According to PBE, InH2Cl in P6/mmm has a cell volume per atom of 15.6 Å³/atom.

According to PET-MAD-S 1.6 (machine-learned potential), Ca3BN2Br3 in R32 (+2% biaxial strain in the (0001) plane) has a cell volume per atom of 25.5 Å³/atom.

At the PBE+U level, orthorhombic NaBaCo2F7 in Imma, No. 74 shows a cell volume per atom of 14.7 Å³/atom.

According to PET-MAD-S 1.6 (machine-learned potential), BaSrF2Cl2 in Imma (+1.5% uniaxial strain along [001]) has a cell volume per atom of 21.9 Å³/atom.

According to LDA, rhombohedral NaTaN2 in R-3m, No. 166 (+3% biaxial strain in the (0001) plane) has a cell volume per atom of 12.0 Å³/atom.

At the PET-OMat-S (machine-learned potential) level, trigonal CrW3CN3 in P3m1, No. 156 shows a cell volume per atom of 9.9 Å³/atom.

According to PBEsol, tetragonal Ti8N5 in P-4m2, No. 115 (+1.5% biaxial strain in the (100) plane) has a cell volume per atom of 11.5 Å³/atom.

According to PET-OMat-S (machine-learned potential), trigonal In5AlP6 in P3m1, No. 156 has a cell volume per atom of 25.4 Å³/atom.